First-principles data

## Mg<sub>5</sub>Ni<sub>6</sub>Al (space group Immm, no. 71)
r2SCAN results
density: 5.198 g/cm³
mean distance to the nearest neighbour: 2.528 Å
lattice constant a: 4.255 Å
lattice constant b: 5.891 Å
lattice constant c: 12.76 Å
mean distance from the Ni site to its first shell of neighbours: 2.708 Å

## CaMgZr<sub>2</sub>O<sub>6</sub> (space group Pmn2<sub>1</sub>, no. 31)
r2SCAN results
density: 4.667 g/cm³
mean distance to the nearest neighbour: 2.094 Å
lattice constant a: 7.916 Å
lattice constant b: 5.657 Å
lattice constant c: 5.448 Å
mean distance from the Zr site to its 6 nearest neighbours: 2.103 Å

## HfOS (hafnium oxysulfide) (space group P2<sub>1</sub>3, no. 198), uniaxial [001] strain of +1.5%
r2SCAN results
density: 8.164 g/cm³
mean distance to the nearest neighbour: 2.238 Å
shortest distance from Hf to its first shell of neighbours: 2.072 Å
longest distance from Hf to its first shell of neighbours: 2.082 Å
mean transverse strain: -0.469 %

## MnSnS4 (space group P2/m), spins alternating (001) planes
r2SCAN+rVV10 results
density: 4.050 g/cm³
mean distance to the nearest neighbour: 2.411 Å